Cs5InPb8 (No. 166); r²SCAN+rVV10; bulk modulus: 14 GPa
Ga4Sb3As (No. 121); r²SCAN+rVV10; bulk modulus: 60 GPa
CaTi2O5 (No. 59); r²SCAN; bulk modulus: 73 GPa
Cu3MoO6 (No. 205); r²SCAN; bulk modulus: 128 GPa
Y15Bi4Mg5AsSe15 (No. 123); r²SCAN+rVV10; bulk modulus: 70 GPa
CdZn3Mn4S8 (No. 81); r²SCAN; bulk modulus: 66 GPa
YAg3OCl4 (P4/nmm); r²SCAN; bulk modulus: 47 GPa
Re6IrPt (No. 187); r²SCAN; bulk modulus: 368 GPa